DFT results

[DFT-HSE06] trigonal BaNiZnF₆ in P312 (remark: doubtful: two programs disagree under PBEsol): computed energy band gap = 6.24 eV
[DFT-HSE06] La5YAu4Cd2 in I4mm: computed energy band gap = 0.00 eV
[DFT-HSE06] tetragonal Ba₂Zn₂As₂O in I4/mmm: computed energy band gap = 0.00 eV
[AM05] orthorhombic PtAu₅ in Cmmm, -3.6% biaxial (100) strain at constant perpendicular cell length: computed energy band gap = 0.00 eV
[DFT-PBEsol] tetragonal RbAgSi₂ in P4/mmm: computed energy band gap = 0.48 eV
[DFT-PBEsol] tetragonal PtPd₂ in I4/mmm: computed energy band gap = 0.00 eV
[DFT-r2SCAN] orthorhombic VCr₂Co₆Al₃ in Immm: computed energy band gap = 0.00 eV
[DFT-HSE06] Ba2Sc2O5 in P4/mmm: computed energy band gap = 2.99 eV
[DFT (LDA)] Sc2InAlN4 in R-3m, +2% uniaxial strain along [0001]: computed energy band gap = 1.25 eV
[DFT-HSE06] cubic TiNbTa₄ in F4̄3m, fixed TiNbCr₄ cell: computed energy band gap = 0.00 eV
[MGGAC] monoclinic YIn₂GaN₄ in Pm: computed energy band gap = 1.27 eV
[HSE03] monoclinic Sc₆As₂PSe₃ in C2/m, +1.2% axial strain in the [100] direction: computed energy band gap = 0.00 eV
[optB88-vdW] orthorhombic ordered Hf₀.₇₅Ti₀.₂₅Ir in Imm2, biaxially strained by -1.5% in the (100) plane: computed energy band gap = 0.00 eV
[PBEsol+SOC] MgMn3Se3Te in P3m1 (remark: not the ground state): computed energy band gap = 0.00 eV
[DFT-r2SCAN] In5N3As2 in R-3m: computed energy band gap = 0.00 eV
[DFT-r2SCAN] triclinic Ge₄RuP₄ in P1, biaxially strained by +3% in the (001) plane: computed energy band gap = 1.08 eV